Calculated properties

amorphous InGaZnO4 of low density (5.53 g/cm³), hydroxyl's O at an O vacancy holding two H (charge +2) | HSE06 on r2SCAN geometries (remark: such values missed their lab check; a learned potential made the glass; some sites include a lasting rearrangement of the glass) | unsigned ¹⁷O QCC (C_Q), avg. of 8 sites: 5.89 MHz | ¹⁷O NMR quadrupolar coupling magnitude abs(C_Q), lowest of 8 sites: 4.03 MHz | highest absolute value of C_Q(¹⁷O) across 8 sites: 7.46 MHz | spread (1 s.d.) in the absolute value of the nuclear quadrupole coupling constant C_Q of ¹⁷O among 8 sites: 1.06 MHz